{"compound": "Ag₃Pd₃CaSr₂Ba₃", "space_group": "No. 5", "system": "-1% biaxial strain in the (100) plane", "method": "TM", "DOS within ~0.4 eV of EF [states/eV per atom]": 0.531}
{"compound": "TaSnTiS₆", "space_group": "No. 156", "system": "+0.5% uniaxial strain along [11-20]", "method": "optB88-vdW", "DOS within ~0.2 eV of EF [states/eV per atom]": 0.313, "E_strain [meV per atom]": 0.248, "applied uniaxial stress (σ > 0 for tension) [GPa]": 0.650}
{"compound": "Ta2Co6B", "space_group": "Fm-3m", "system": "spins ferromagnetic", "method": "PBEsol", "DOS within ~0.2 eV of EF [states/eV per atom]": 0.653, "electron spin polarization in an energy window around EF [%]": -30.24, "max. atomic spin moment ms [Bohr magnetons]": 0.169}
{"compound": "ZnCd₃S₂Te₂", "space_group": "No. 6", "method": "Stillinger-Weber (force field)", "min. optical phonon freq. at Γ (imag. as negative) [cm^-1]": 70.70}
{"compound": "CClN", "space_group": "Pmmn", "system": "at 1.5 GPa", "method": "rVV10", "min. optical phonon freq. at Γ (imag. as negative) [cm^-1]": 82.82}
{"compound": "C₁₀H₈Cl₂F₂N₂Pt", "space_group": "No. 2", "system": "at 0.5 GPa", "method": "TASK", "theoretical band gap Eg [eV]": 2.84}
{"compound": "Ni₄Rh₃", "space_group": "No. 12", "method": "PET-OMat-S (machine-learned potential)", "min. optical phonon freq. at Γ (imag. as negative) [cm^-1]": 131.2}
{"compound": "SnPbTe₂", "space_group": "No. 123", "system": "-0.75% biaxial strain in the (001) plane", "method": "r²SCAN", "theoretical smallest direct gap [eV]": 0.183}
{"compound": "PtSn₂HfS₈", "space_group": "No. 156", "system": "+1.2% biaxial strain in the (0001) plane", "method": "B1WC", "theoretical smallest direct gap [eV]": 2.314, "median of the energy distribution of optical transitions [eV]": 5.537}
{"compound": "Hg₄BeSe₃S₂", "space_group": "No. 44", "system": "at 2 GPa", "method": "PET-OMat-S (machine-learned potential)", "V/N [Å³/atom]": 25.2}
{"compound": "K2MnCl4Br2", "space_group": "I4/mmm", "system": "+2.4% uniaxial strain along [001]", "method": "WC", "max. atomic spin moment ms [Bohr magnetons]": 2.936}
{"compound": "CdAu₂SiS₃Se", "space_group": "No. 8", "method": "PBEsol", "min. optical phonon freq. at Γ (imag. as negative) [cm^-1]": 28.29, "absorption edge at α = 10 μm⁻¹ [eV]": 2.010, "reflectivity at 589 nm [%]": 33.95, "refractive index at 589 nm": 3.707, "refractive index at 193 nm": 2.037, "k (193 nm)": 1.805}